First-principles data

a-SiO₂ with 4.1 surface OH sites per nm², etch step (*O)2Si(OH)2 + HF(g) → (*O)SiF(OH)2 + *OH (HF breaking the Si-O back bond; once the site has reacted with 1 H2O), at the Si that starts bonded to O at 1.61, O at 1.63, O at 1.63 and O at 1.63 Å, whose 1.63 Å bond breaks, 1.45 nm² cell | rev-vdW-DF2//r2SCAN+rVV10 (remark: r2SCAN+rVV10 missed its lab check on barriers; one patch of a glass that a learned potential made; one site of one small amorphous model; the surface is metastable, as it has a lower form) | ΔE‡ relative to the adsorbed reactants: 1.23 eV | TS energy relative to isolated reactants: 0.65 eV | reverse barrier height: 1.01 eV